AgAu5In2 in I4/mmm; SOGGA; N(E) within ~0.2 eV of E_F 0.308 states/eV per atom
Al4N3P in P3m1; rev-vdW-DF2; N(E) within ~0.2 eV of E_F 0.052 states/eV per atom
orthorhombic Hf2 N1 Zr1 in Immm, orthorhombic, on the lattice of Hf2TiN; r2SCAN; N(E) within ~0.2 eV of E_F 0.568 states/eV per atom; Fermi-surface average of v_F 3.907 10⁵ m/s; unscreened plasma energy averaged over polarisation directions 4.276 eV; direction-averaged ρλ 13.77 10⁻¹⁶ Ω m²
cubic Ag5 Sr1 in F-43m, cubic, on the lattice of LaAg5; PBEsol+D3; N(E) within ~0.2 eV of E_F 0.512 states/eV per atom
Sc4CB in P2/m, on the lattice of Sc4CN; optB86b-vdW; N(E) within ~0.2 eV of E_F 1.023 states/eV per atom
hexagonal Ge1 In1 N2 Zr4 in P-6m2, hexagonal; PBEsol; N(E) within ~0.2 eV of E_F 0.424 states/eV per atom; G_H 81.67 GPa; Hill-averaged Young's modulus 208.4 GPa; C11 245.8 GPa; C12 87.34 GPa; C13 122.1 GPa
orthorhombic Ge2 Zr1 in Cmcm, orthorhombic; PBEsol; N(E) within ~0.2 eV of E_F 0.260 states/eV per atom
BaPt3 in R-3m, -4.5% uniaxial strain along [11-20]; LDA; N(E) within ~0.2 eV of E_F 0.576 states/eV per atom; Fermi-surface average of v_F 5.276 10⁵ m/s
cubic Ru2 Si1 in Fm-3m, cubic; HSEsol; N(E) within ~0.2 eV of E_F 0.806 states/eV per atom; Fermi-surface average of v_F 6.534 10⁵ m/s
tetragonal Co4 Fe3 Ge1 in P4/mmm, tetragonal; HSE06; N(E) within ~0.2 eV of E_F 0.131 states/eV per atom; near-E_F spin polarization 99.55 %; G_H 109.6 GPa; Hill-averaged Young's modulus 274.9 GPa; C11 355.5 GPa; C12 72.16 GPa
rhombohedral O2 Si1 V1 in R-3m, rhombohedral; HSE06 (remark: doubtful: the run may have ended in a false, metastable or unconverged electronic or spin state); N(E) within ~0.2 eV of E_F 0.493 states/eV per atom; Fermi-surface average of v_F 4.488 10⁵ m/s
cubic Co1 Fe1 Ga1 V1 in F-43m, cubic, -1.6% biaxial strain in the (001) plane; r2SCAN; N(E) within ~0.2 eV of E_F 0.579 states/eV per atom; Fermi-surface average of v_F 1.810 10⁵ m/s; near-E_F spin polarization 74.38 %; maximum atom-resolved spin moment 0.993 Bohr magnetons; E_strain 2.996 meV atom⁻¹; average of the two in-plane principal stresses (tension taken as positive) -2.423 GPa
cubic Ni3 Si1 in Pm-3m, cubic; r2SCAN; N(E) within ~0.2 eV of E_F 0.546 states/eV per atom; Fermi-surface average of v_F 1.582 10⁵ m/s
cubic Ag1 F6 Te1 in Fm-3m, cubic, +0.8% biaxial strain in the (111) plane; MS-B86bl; N(E) within ~0.2 eV of E_F 0.186 states/eV per atom; E_strain 0.024 meV atom⁻¹; average of the two in-plane principal stresses (tension taken as positive) 0.172 GPa
ZnSnBi2 in I-42d, -1.5% uniaxial strain along [001]; PBEsol; N(E) within ~0.2 eV of E_F 0.104 states/eV per atom; E_strain 0.700 meV atom⁻¹; uniaxial stress (tension positive) -0.446 GPa
monoclinic Sn1 Te4 Zr1 in P2/m, monoclinic; r2SCAN (remark: doubtful); N(E) within ~0.2 eV of E_F 0.339 states/eV per atom
monoclinic Ba1 Pd2 Sn2 in C2/m, monoclinic; MVS; N(E) within ~0.2 eV of E_F 0.533 states/eV per atom
cubic Ag2 Ca1 In1 in Fm-3m, cubic; r2SCAN; N(E) within ~0.2 eV of E_F 0.415 states/eV per atom; Fermi-surface average of v_F 8.418 10⁵ m/s; G_H 19.04 GPa; Hill-averaged Young's modulus 51.75 GPa; C11 76.32 GPa; C12 53.73 GPa
PtPdAgMg in Pmmm; PBEsol; N(E) within ~0.2 eV of E_F 0.402 states/eV per atom; Fermi-surface average of v_F 6.555 10⁵ m/s; G_H 59.70 GPa; Hill-averaged Young's modulus 158.2 GPa; unscreened plasma energy averaged over polarisation directions 6.280 eV; direction-averaged ρλ 10.23 10⁻¹⁶ Ω m²
tetragonal Cu3 Pt1 in I4/mmm, tetragonal; HSE06; N(E) within ~0.2 eV of E_F 0.236 states/eV per atom; Fermi-surface average of v_F 10.14 10⁵ m/s
tetragonal O1 P1 Ti1 Y1 in P4/nmm, tetragonal; rMS-RPBEl; N(E) within ~0.2 eV of E_F 0.417 states/eV per atom
tetragonal Co2 Mg1 Ta1 in P4/mmm, tetragonal, +0.8% biaxial strain in the (001) plane; MS-B86bl; N(E) within ~0.2 eV of E_F 0.522 states/eV per atom; Fermi-surface average of v_F 3.721 10⁵ m/s; near-E_F spin polarization 34.93 %; maximum atom-resolved spin moment 0.949 Bohr magnetons
A15 Ti3Au; LDA; N(E) within ~0.2 eV of E_F 0.917 states/eV per atom
orthorhombic Ga1 Mo1 in Cmcm, orthorhombic; LDA; N(E) within ~0.2 eV of E_F 0.847 states/eV per atom; Fermi-surface average of v_F 3.460 10⁵ m/s
monoclinic As1 In5 N2 Sb2 in Cm, monoclinic; r2SCAN+SOC; N(E) within ~0.2 eV of E_F 0.107 states/eV per atom
WV3N4 in Pmm2; optB88-vdW; N(E) within ~0.2 eV of E_F 0.335 states/eV per atom
cubic Ag1 Ba1 Cu1 Sr1 in F-43m, cubic; MS-PBEl; N(E) within ~0.2 eV of E_F 0.780 states/eV per atom; Fermi-surface average of v_F 4.883 10⁵ m/s
Hf2Pt2ZnHg in C2/m; TM; N(E) within ~0.2 eV of E_F 0.371 states/eV per atom
hexagonal Rh in P63/mmc, hexagonal, +2% biaxial strain in the (0001) plane; HSE03; N(E) within ~0.2 eV of E_F 1.258 states/eV per atom; Fermi-surface average of v_F 4.136 10⁵ m/s
monoclinic Au1 Bi3 Co1 in P21/m, monoclinic, +2% biaxial strain in the (001) plane, other dimensions held; TM; N(E) within ~0.2 eV of E_F 0.623 states/eV per atom
hexagonal Au2 Nb1 in P6/mmm, hexagonal, at 4 GPa; LDA; N(E) within ~0.2 eV of E_F 0.299 states/eV per atom; Fermi-surface average of v_F 6.406 10⁵ m/s
orthorhombic Ni2 Re1 in Cmcm, orthorhombic; HISS; N(E) within ~0.2 eV of E_F 0.339 states/eV per atom